First-principles data

Formula & Symmetry & Case & Method & Remark & Result \\
\hline
Ca3Cu3Zn8 intermetallic & C2/m & point defect Va_Cu[0] (4-fold site), 28-atom cell & r²SCAN & - & mean density of states in a window of roughly ±0.4 eV centred on EF 0.383 states/eV per atom \\
MgAg5Bi2Se8 (magnesium silver bismuth selenide) & P-42m & middle pair & SG4 & - & mean density of states in a window of roughly ±0.4 eV centred on EF 0.549 states/eV per atom \\
YSi3 & I4/mmm & V substituting for Y (site 2 of 2), 1 in 8 & r²SCAN & doubtful & mean density of states in a window of roughly ±0.4 eV centred on EF 0.365 states/eV per atom; total magnetic moment per cell 2.452 μB; largest local magnetic moment (spin contribution) 2.414 μB \\
Ca2HfZr3Ir4 & C222 & - & PBEsol & - & mean density of states in a window of roughly ±0.4 eV centred on EF 0.637 states/eV per atom; excess enthalpy over a mechanical mixture of I4/mmm CaHf2Ir2 and I4/mmm CaZr2Ir2 0.669 meV/atom \\
Ti2TaW2N5 (titanium tantalum tungsten nitride) & P3m1 & point defect Va_W[0] (site 2 of 2), 40-atom cell & r2SCAN+SOC & - & mean density of states in a window of roughly ±0.4 eV centred on EF 0.417 states/eV per atom \\
Ba2GaSn6 intermetallic & Fm-3m & point defect Al_Ga, 1 in 4 & HSE06 & - & mean density of states in a window of roughly ±0.4 eV centred on EF 0.457 states/eV per atom \\
SrLa2Sn2 intermetallic & P4/mbm & point defect Sb_Sn, 1 in 12 & HSE06 & - & mean density of states in a window of roughly ±0.4 eV centred on EF 0.578 states/eV per atom \\
γ′-Cu3Al & - & point defect Na_Al, 12.5% Na & LDA & - & mean density of states in a window of roughly ±0.4 eV centred on EF 0.303 states/eV per atom \\
Ta4V3 intermetallic & P6/mmm & - & HSE06 & - & mean density of states in a window of roughly ±0.4 eV centred on EF 0.699 states/eV per atom \\
Ga4N3P & R3m & - & r2SCAN+SOC & - & mean density of states in a window of roughly ±0.4 eV centred on EF 0.048 states/eV per atom \\
V6GeAs & Pm-3 & - & r²SCAN & - & mean density of states in a window of roughly ±0.4 eV centred on EF 1.012 states/eV per atom; excess enthalpy over a mechanical mixture of Pm-3n V3Ge and Pm-3n V3As -5.533 meV/atom \\
ordered Mg0.25Zn0.75Pt & I4/mmm & - & r²SCAN & - & mean density of states in a window of roughly ±0.4 eV centred on EF 0.219 states/eV per atom \\
ordered In0.5Ga0.5Sb & C222 & - & r2SCAN+rVV10 & - & mean density of states in a window of roughly ±0.4 eV centred on EF 0.388 states/eV per atom \\
MgNb3O8 (magnesium niobium oxide) & Cm & point defect Cl_O (site 2 of 8), 4.17% Cl & PBEsol & doubtful: the cells may differ in a second way, such as a distortion that only some of them made, so their differences needn't come from the stated change & mean density of states in a window of roughly ±0.4 eV centred on EF 0.198 states/eV per atom \\
Sn2Ge5C & Pm & point defect Va_Sn[0] (next to 2 C), 32-atom cell & PBEsol & - & mean density of states in a window of roughly ±0.4 eV centred on EF 0.266 states/eV per atom \\
HfFeCo4 & F-43m & Au substituting for Co, 1 in 16 & LDA & - & mean density of states in a window of roughly ±0.4 eV centred on EF 1.344 states/eV per atom; DOS spin polarization near EF -58.59 %; total magnetic moment per cell 27.61 μB; largest local magnetic moment (spin contribution) 2.681 μB \\
CuGaSn3O8 (copper gallium tin oxide) & Cm & - & r²SCAN & - & mean density of states in a window of roughly ±0.4 eV centred on EF 0.376 states/eV per atom \\
YScPd intermetallic & Pnma & point defect Au_Pd, 1 in 8 & HISS & - & mean density of states in a window of roughly ±0.4 eV centred on EF 0.801 states/eV per atom \\
Sc2GaSn3 intermetallic & I41/amd & - & optPBE-vdW & - & mean density of states in a window of roughly ±0.4 eV centred on EF 0.512 states/eV per atom \\
AgCuGa intermetallic & P-6m2 & point defect Zn_Ga, 1 in 12 & r²SCAN & - & mean density of states in a window of roughly ±0.4 eV centred on EF 0.263 states/eV per atom \\
Sc6Zn5Si & Cmmm & - & vdW-DF-cx & - & mean density of states in a window of roughly ±0.4 eV centred on EF 0.730 states/eV per atom \\
La2Rh3GaSi4 (lanthanum rhodium gallium silicide) & P-4m2 & point defect Va_Si[0] (site 2 of 3), 30-atom cell & HSE06 & - & mean density of states in a window of roughly ±0.4 eV centred on EF 0.414 states/eV per atom \\
L12 TiAl3 & Pm-3m & Bi substituting for Ti, 1 in 8 & MGGAC & - & mean density of states in a window of roughly ±0.4 eV centred on EF 0.497 states/eV per atom \\
FePt6Cu intermetallic & Fm-3m & point defect Va_Fe[0], 32-atom cell & TM & not the ground state & mean density of states in a window of roughly ±0.4 eV centred on EF 0.916 states/eV per atom; DOS spin polarization near EF -9.21 %; largest local magnetic moment (spin contribution) 3.267 μB \\